## hydroxylated α-Al2O3(0001), with 15.3 bridging OH per nm², surface O atom (bonded to 2 Al, and to W of the adsorbate; accepting an H bond from O; level with the adsorbate-free surface's top heavy atom) beside the adsorbed product of the step O-WCl4* + H2O → O-WCl3(OH)* + HCl (earlier: WCl5 binds at O-H and loses Cl as HCl), coverage 0.73 per nm²
r2SCAN+rVV10 results
remark: the product may have lower forms
shortest bond length O-Al: 1.86 Å
longest bond length O-Al: 1.97 Å
bond length O-W (to the adsorbate): 1.89 Å
hydrogen-bond length from H to its acceptor (accepted from O): 2.23 Å